Simulation summary

| Crystal | Case | Functional | Remark | Result |
|---|---|---|---|---|
| perovskite BaZrO3 with 2 In for Zr and 1 O vacancy in 8 formula units | lowest arrangement found, stress-free, space group Pmm2 | r2SCAN+rVV10 | not checked against measurements; its symmetry isn't settled | largest deviation of O from its ideal lattice site 0.25 Å |
| hydroxylated α-quartz SiO2(0001) (9.7 geminal OH/nm²) | Cl atom (in Cl5Si2; bonded to Si; one of 5 alike) of the adsorbed product of the step O-H* + Si2Cl6 → O-Si(SiCl3)Cl2* + HCl (SiCl3 = trichlorosilyl), coverage 0.70 per nm² | HSE06 ΔSCF on r2SCAN+rVV10 geometries | its lab check passed, but had no case like this; the product may have lower forms | Cl 2p3/2 core ionization energy (relative to the vacuum level of the surface with no adsorbate, calibrated using one experimental peak) 205.97 eV |